DFT results

formula; space group; case; functional; remark; result
AgAl3B4O12(11-20) slab; R32; outermost layer O, subsurface 2 O and Al and, on the other side, outermost layer 4 O, subsurface 2 Al; r2SCAN meta-GGA; -; "γ_avg 1.29 J/m²; average tensile surface stress (τ_11 + τ_22)/2 1.5 N/m"
benitoite-type SnBaSi3O9; -; Tm_Ba; r2SCAN with HSE06 band edges; -; "unpaired electron count excluding 4f shells at charge +1 0.00; unpaired electron count excluding 4f shells at charge 0 1; unpaired electron count excluding 4f shells at charge -1 0.00"
WCoCa2O6(001) slab; P2_1/c; outermost layer a half-occupied layer of Ca2O2, subsurface 2 O; r2SCAN+U; -; "shift of the outer O atoms toward the vacuum, relative to the slab midplane 0.03 Å; shift of the outer Ca atoms toward the vacuum, relative to the slab midplane -0.33 Å"
low-temperature germanium disulfide; Fdd2; Ga_Ge, position 8a, x/a = 0, y/b = 0, z/c = 0; HSE06 hybrid DFT; further charges may be stable; "trap level E_t − E_v (0/1-) 0.83 eV; trap depth E_c − E_t (0/1-) 2.70 eV"